Hf3ZrO8 in P-42m | DFT (PBEsol) (remark: doubtful) | directionally averaged hole effective mass (harmonic mean): 1.691 m0
Cu4In3GaO8 in P-3m1, +0.75% biaxial strain parallel to (0001) | DFT (PBEsol) (remark: doubtful) | directionally averaged hole effective mass (harmonic mean): 2.696 m0
Rb4Si2GeCS2 in Cm, +0.8% uniaxial strain along [100] | PBE+D3 (remark: doubtful) | directionally averaged hole effective mass (harmonic mean): 1.880 m0
Sc2AlGaSb4 in P3m1 | DFT (PBEsol) | directionally averaged hole effective mass (harmonic mean): 0.203 m0
Ga4AlAs5 in Cm, -1% uniaxial deformation along [010] | DFT (PBE) | directionally averaged hole effective mass (harmonic mean): 0.077 m0 | strain energy: 0.755 meV/atom | applied uniaxial stress (σ > 0 for tension): -1.037 GPa
KLaZr2O6 in I-42m, +3% biaxial strain parallel to (100) | DFT (PBEsol) | directionally averaged hole effective mass (harmonic mean): 1.329 m0 | strain energy: 20.76 meV/atom | average in-plane stress (tensile positive): 7.865 GPa
TiPBr in P3m1 | DFT-LDA (remark: doubtful) | directionally averaged hole effective mass (harmonic mean): 1.824 m0
WMo3Te8 in Pmm2, +1.6% biaxial strain in (010), no Poisson relaxation | rev-vdW-DF2 | directionally averaged hole effective mass (harmonic mean): 1.354 m0 | average in-plane stress (tensile positive): 2.360 GPa